Simulation summary

r2SCAN on HSE06 geometries run on baddeleyite (zirconium dioxide), N_O-N_O complex, charge +2, spin 1, on the O site with 3 Zr at a mean 2.09 Å and the O site with 3 Zr at a mean 2.09 Å, about C1 symmetry, nucleus: N with 1 N at 1.26 Å and 2 Zr at 2.23 to 2.28 Å, part of the defect and with the most spin (remark: the ground state is unsure; in a test radical the isotropic part was over 25% off the all-electron value) finished: isotropic hyperfine parameter A_iso of ¹⁴N = 22.6 MHz, ¹⁴N anisotropic hyperfine constant b (A∥ = a + 2b) = -11.1 MHz
r2SCAN on HSE06 geometries run on β-silicon nitride (space group P63/m), Ir_Si center, charge -1, spin 1, about Cs symmetry, nucleus: N with 3 Si at 1.71 to 1.75 Å, 4.51 Å from the atom with the most spin, mean of 2 alike (remark: the ground state is unsure; in a test radical the isotropic part was over 25% off the all-electron value) finished: isotropic hyperfine parameter A_iso of ¹⁴N = 2.47 MHz, ¹⁴N anisotropic hyperfine constant b (A∥ = a + 2b) = 0.38 MHz